DFT (r2SCAN) gives NbHfPbCaO<sub>6</sub> (P4/nmm) a ΔE<sub>f</sub> of -2.88 eV per atom.